Simulation summary

According to harmonic transition-state theory on optB88-vdW//rev-vdW-DF2, the reaction CNH* → NH* + C* on Si-terminated ZrSi2(021) (axes c < a < b) (remark: the same calculation in rev-vdW-DF2 missed its lab check on barriers) has a log10 of the rate constant of the forward reaction in s⁻¹ at 200 °C of 5.0, a log10 of the rate constant of the forward reaction in s⁻¹ at 300 °C of 6.4, a log10 of the rate constant of the forward reaction in s⁻¹ at 400 °C of 7.4 and a log10 of the site-normalized backward rate constant in s⁻¹ at unit coverages, 300 °C of -7.3.

At the r2SCAN+rVV10 level, a surface O atom (bonded to 2 H and Zr; accepting an H bond from O, donating an H bond to O; 0.6 Å above the adsorbate-free surface's top heavy atom) beside reacted acetylacetone (enol) (split into C5H7O2 (on Zr) and H (on O)) on hydroxylated m-ZrO2(-111) at a bridging OH coverage of 4.5 nm⁻² (surface concentration Γ = 0.75 nm⁻²) (remark: other products may be lower) shows a shortest O–H bond of 0.97 angstrom, a longest O-H bond distance of 0.99 angstrom, an O–Zr bond length of 2.58 angstrom, a d(H···A) of the H-bond accepted from O of 1.89 angstrom and a H···O distance of the donated hydrogen bond of 1.73 angstrom.

At the scalar-relativistic r2SCAN level, an isolated neutral Ne–Se atom pair (selenium projectile, neon target at rest, energies in the laboratory system, classical scattering by the repulsive branch of the lowest state identified) (remark: not checked against measurements) shows a nuclear stopping power per unit atomic number density at 491 eV of 438 eV Å², a nuclear stopping power per unit atomic number density at 1474 eV of 798 eV Å², a nuclear stopping power per unit atomic number density at 4913 eV of 1290 eV Å² and a nuclear stopping power per unit atomic number density at 14740 eV of 1740 eV Å².

According to r2SCAN+rVV10, a 3-atom Pt cluster on bare WC(0001), ending in W (lowest flat-lying form) has a d_min(Pt-Pt) in the cluster of 2.83 angstrom, a shortest bond length to surface W of 2.54 angstrom, a Bader net charge on the supported cluster (positive = electron-deficient) of -2.19 e, a cluster-projected net spin moment, Hirshfeld scheme of 0.0 μ_B and a cluster–substrate binding energy excluding the relaxation of the detached cluster (positive = bound) of 16.05 eV.

At the rev-vdW-DF2//r2SCAN+rVV10 level, the reaction Ga* + 3 F* + Ga(NMe2)3(g) → Ga vacancy + GaF2(NMe2)(g) + GaF(NMe2)2(g) at a top Ga atom (originally bonded to 3 F and 2 O) on fluorinated β-Ga2O3 (010) surface with an F coverage of 11.6 nm⁻² (cell area 1.37 nm²) (remark: r2SCAN+rVV10 missed its lab check on which materials etch; the surface is metastable, as it has a lower form) shows an overall reaction energy per atom removed of 3.48 eV.

According to optB88-vdW//rev-vdW-DF2, AlI(ads) → Al(ads) + I(ads) on Al3Ti(110) (Al termination) (remark: the same calculation in rev-vdW-DF2 missed its lab check) has an Ea from the adsorbed reactant of 0.52 eV and a transition-state energy referenced to the vapour-phase reactant of -1.59 eV.

According to transition-state theory with Eckart tunneling on ωB97M-V//ωB97X-D3(BJ), the gas-phase abstraction Pt(MeCp)(CH3)3 + NH2 → Pt(cyclo[C(CH2)CHCHCHCH])(CH3)3 + NH3 (remark: not checked against measurements) has a decadic logarithm of the fraction of reactive collisions in the infinite-pressure limit at 100 °C of -7.6, a decadic logarithm of the fraction of reactive collisions in the infinite-pressure limit at 200 °C of -7.1, a decadic logarithm of the fraction of reactive collisions in the infinite-pressure limit at 300 °C of -6.7 and a decadic logarithm of the fraction of reactive collisions in the infinite-pressure limit at 400 °C of -6.4.

According to harmonic transition-state theory on RPBE//rev-vdW-DF2, the surface reaction CH3CNHCH_ads → CH3CNHC_ads + H_ads on single-crystal Ru(0001) has a log10 of the rate constant of the forward reaction in s⁻¹ at 200 °C of 7.4, a log10 of the rate constant of the forward reaction in s⁻¹ at 300 °C of 8.4, a log10 of the rate constant of the forward reaction in s⁻¹ at 400 °C of 9.1 and a log10 of the site-normalized backward rate constant in s⁻¹ at unit coverages, 300 °C of 7.2.